Simulation summary

| Compound | Space group | System | Functional | Result |
|---|---|---|---|---|
| AlCu3LaO12Tc3 | #11 | - | r²SCAN+U | stabilization energy of the most stable spin configuration found, collinear or not, relative to the trial's own configuration 11.3 meV per magnetic atom; energy gain of noncollinear order at fixed geometry 11.7 meV per magnetic atom; angle between moments on the nearest non-collinearly aligned neighbours 134 degrees; energy gain of noncollinear order over the lowest collinear state 11.3 meV per magnetic atom; energy lowering from the most stable planar or collinear to a non-coplanar spin structure 0.0 meV per magnetic atom; energy gain of the most stable spin configuration, collinear or otherwise, over ferromagnetic alignment 177 meV per magnetic atom |
| Cr(BF4)F2 | P-1 | - | r²SCAN+U | density 3.11 g/cm³; energy above the convex hull of competing phases 23 meV per atom |
| CN2O3Sc4Ti2 | #164 | - | r2SCAN meta-GGA | magnetic moment 0.00 μ_B/atom |
| Cu3GeO5 | #2 | - | r2SCAN meta-GGA | magnetic moment 0.03 μ_B/atom |
| CoRuS4 | #14 | - | r2SCAN meta-GGA | shear elastic modulus 99 GPa; E 241 GPa |
| Pt2Au2IrO5 | Pmn21 | no spin | r2SCAN meta-GGA | E_form -0.46 eV atom⁻¹ |
| CdInSbTe | #160 | - | r²SCAN+rVV10 | E_form -0.34 eV atom⁻¹ |
| Ga2GeP4Zn | #82 | - | r2SCAN meta-GGA | shear elastic modulus 57 GPa; E 139 GPa |